First-principles data

Formula & System & Method & Mean Bader net atomic charge on thulium [e] & Mean Bader net atomic charge on hafnium [e] & Mean Bader net atomic charge on oxygen [e] \\
\hline
antipolar orthorhombic (Pbca) HfO$_2$ doped with 12.5 cat.% Tm, charge-compensated by oxygen vacancies on 3.12% of the O sites & stress-free, one quasi-random Hf28Tm4O62 cell & r2SCAN+rVV10 & 2.21 & 2.72 & -1.37 \\